{"compound": "[Ni(C2O4)(OH)(H2O)3]⁻(aq)", "system": "octahedral, triplet, ligand bound by 2 carboxyl O; ligand, in any protonation state: oxalate", "method": "B3LYP-D4/C-PCM with 12 explicit outer waters", "average Ni–O(carboxyl) bond length [angstrom]": 2.074, "d_avg(Ni–OH) [angstrom]": 2.026, "mean Ni–O(water) bond distance [angstrom]": 2.135, "number of hydrogen bonds donated to outer-sphere water molecules": 5, "number of hydrogen bonds accepted from outer-sphere water molecules": 9}
{"compound": "[Ni(C3H2O4)(H2O)4](aq)", "system": "octahedral, triplet, ligand bound by 2 carboxyl O; ligand, in any protonation state: malonate", "method": "B3LYP-D4/C-PCM with 12 explicit outer waters", "average Ni–O(carboxyl) bond length [angstrom]": 2.053, "mean Ni–O(water) bond distance [angstrom]": 2.109, "number of hydrogen bonds donated to outer-sphere water molecules": 8, "number of hydrogen bonds accepted from outer-sphere water molecules": 7}